Relaxed structures from a DFT study of the reaction Ru(CH2CHCH2)2(cod)* → Ru(cyclo[CCH2CH2CHCHCH2CH2CH])(CH2CHCH2)2* + H* on Ru(0001) precovered with 10.1 H per nm²

They can include metastable forms and reference structures, such as a clean host or a free molecule. Learned potentials proposed many of the starting structures, and made any amorphous part.

A slab (H16Ru100), relaxed in rev-vdW-DF2 with the first 50 atoms held:
116
Lattice="13.5531 0 0 -6.7765 11.7373 0 0 0 27.5" pbc="T T F"
Ru 0 1.565 6
Ru 2.711 1.565 6
Ru 5.421 1.565 6
Ru 8.132 1.565 6
Ru 10.842 1.565 6
Ru -1.355 3.912 6
Ru 1.355 3.912 6
Ru 4.066 3.912 6
Ru 6.777 3.912 6
Ru 9.487 3.912 6
Ru -2.711 6.26 6
Ru 0 6.26 6
Ru 2.711 6.26 6
Ru 5.421 6.26 6
Ru 8.132 6.26 6
Ru -4.066 8.607 6
Ru -1.355 8.607 6
Ru 1.355 8.607 6
Ru 4.066 8.607 6
Ru 6.776 8.607 6
Ru -5.421 10.955 6
Ru -2.711 10.955 6
Ru 0 10.955 6
Ru 2.711 10.955 6
Ru 5.421 10.955 6
Ru 1.355 0.782 8.138
Ru 4.066 0.782 8.138
Ru 6.777 0.782 8.138
Ru 9.487 0.782 8.138
Ru 12.198 0.782 8.138
Ru 0 3.13 8.138
Ru 2.711 3.13 8.138
Ru 5.421 3.13 8.138
Ru 8.132 3.13 8.138
Ru 10.843 3.13 8.138
Ru -1.355 5.477 8.138
Ru 1.355 5.477 8.138
Ru 4.066 5.477 8.138
Ru 6.777 5.477 8.138
Ru 9.487 5.477 8.138
Ru -2.711 7.825 8.138
Ru 0 7.825 8.138
Ru 2.711 7.825 8.138
Ru 5.421 7.825 8.138
Ru 8.132 7.825 8.138
Ru -4.066 10.172 8.138
Ru -1.355 10.172 8.138
Ru 1.355 10.172 8.138
Ru 4.066 10.172 8.138
Ru 6.777 10.172 8.138
Ru 5.422 6.256 10.246
Ru 0.002 1.562 10.27
Ru 2.713 1.563 10.269
Ru 5.427 1.564 10.265
Ru 8.13 1.564 10.265
Ru 10.843 1.565 10.267
Ru -1.356 3.913 10.268
Ru 1.357 3.912 10.269
Ru 4.065 3.912 10.269
Ru 6.777 3.914 10.267
Ru 9.489 3.91 10.263
Ru -2.709 6.263 10.262
Ru 0.001 6.262 10.258
Ru 2.71 6.263 10.258
Ru 8.135 6.26 10.253
Ru -4.062 8.603 10.268
Ru -1.349 8.61 10.261
Ru 1.356 8.608 10.268
Ru 4.067 8.603 10.263
Ru 6.777 8.608 10.264
Ru 0.001 10.949 10.261
Ru -5.418 10.953 10.268
Ru -2.706 10.953 10.26
Ru 2.71 10.953 10.261
Ru 5.421 10.954 10.268
Ru 6.782 0.74 12.346
Ru -2.672 7.844 12.346
Ru 0.002 7.834 12.324
Ru 2.699 7.833 12.328
Ru 5.411 7.807 12.34
Ru -1.349 10.168 12.323
Ru 1.347 10.169 12.324
Ru 1.36 0.779 12.395
Ru 4.087 0.755 12.364
Ru 9.47 0.755 12.362
Ru 12.197 0.778 12.39
Ru 0.002 3.131 12.392
Ru 2.711 3.127 12.391
Ru 5.422 3.109 12.393
Ru 8.132 3.104 12.39
Ru 10.849 3.127 12.391
Ru -1.342 5.508 12.361
Ru 1.359 5.516 12.361
Ru 4.066 5.517 12.361
Ru 6.761 5.513 12.357
Ru 9.489 5.497 12.388
Ru 8.129 7.825 12.364
Ru 4.032 10.148 12.364
Ru -4.026 10.165 12.363
Ru 6.777 10.153 12.392
H 4.087 2.339 13.427
H 6.775 2.327 13.426
H 9.469 2.339 13.424
H -1.357 2.353 13.437
H 1.355 2.355 13.438
H -2.716 4.723 13.412
H 0.007 4.75 13.417
H 5.419 4.742 13.408
H 8.125 4.717 13.395
H 2.719 4.754 13.411
H -4.063 7.043 13.417
H 5.391 9.345 13.415
H 8.136 9.365 13.419
H -4.021 11.709 13.429
H 4.021 11.699 13.421
H 6.774 11.724 13.429
